Task: estimate the r2SCAN+rVV10 result for orthorhombic Y4Sb3Te (Pmmm, orthorhombic).
Answer: mean atomic volume 29.4 Å³ per atom

Q: What does DFT (r2SCAN) give for Sc6RuRh (I4/mmm) (remark: metallic, and in good metals electrons carry most of the heat)?
A: The ratio of bulk modulus to shear modulus is 1.98, the longitudinal elastic wave velocity (vl) is 5.30 km/s, the transverse wave speed cT is 2.91 km/s, the vm is 3.25 km/s, the θ_Debye is 351 K and the theoretical minimum κL is 0.82 W/m·K.

Task: estimate the r2SCAN shifted to the HSE06 gap result for monoclinic Tb2CuB8O16 (P21/c, monoclinic).
Answer: refractive index for 589 nm light polarised parallel to the c-axis 1.62, na(589 nm) 1.70 and index of refraction along b at a wavelength of 589 nm 1.70

Task: estimate the DFT (r2SCAN) result for orthorhombic V12Ga3P (Pmmm, orthorhombic).
Answer: mean Bader charge on vanadium atoms 0.44 e, mean Bader charge on gallium atoms -1.19 e and mean Bader charge on phosphorus atoms -1.67 e

Task: estimate the DFT (r2SCAN) result for PuRuB4 (Pbam).
Answer: D(EF) with spin-orbit interaction 0.41 per eV per atom

Q: What does r2SCAN+rVV10 give for AsSeCl (P21/c)?
A: The occupation n_4s per As atom is 1.9, the occupied As 4s band center relative to the valence band maximum is -10.23 eV, the occupation n_4p per As atom is 2.6, the occupation n_4p per Se atom is 4.2, the occupied Se 4p band center relative to the valence band maximum is -2.63 eV and the occupation n_3p per Cl atom is 5.4.

Task: estimate the DFT (r2SCAN) result for monoclinic Zr2CoNi6 (C2/m, monoclinic).
Answer: mean Bader basin volume V_Bader of Zr 13.0 Å3, mean Bader basin volume V_Bader of Co 12.0 Å3 and mean Bader basin volume V_Bader of Ni 12.7 Å3

Task: estimate the hybrid DFT (HSE06) result for monoclinic Ba2CeTiO6 (C2/m, monoclinic).
Answer: calculated direct band gap 4.08 eV and calculated Eg (with SOC) 3.92 eV